Computed values

When monoclinic lithium niobium oxide (LiNb3O8) (space group Cm) (pressure: 2 GPa) is calculated with r²SCAN (remark: without LO-TO splitting), the ω_max(Γ) is 974 cm^-1.

When cubic AsBaO3 (space group Fm-3m) is calculated with r²SCAN (remark: without LO-TO splitting), the ω_max(Γ) is 580 cm^-1.

We ran r²SCAN on GaAl2As3 (space group I-4m2) (-2.4% biaxial strain in the (110) plane) (remark: without LO-TO splitting) and found that its ω_max(Γ) is 400 cm^-1.

When TiNi5P (space group P4/mmm) is calculated with PET-OMat-S (machine-learned potential) (remark: without LO-TO splitting), the ω_max(Γ) is 378 cm^-1.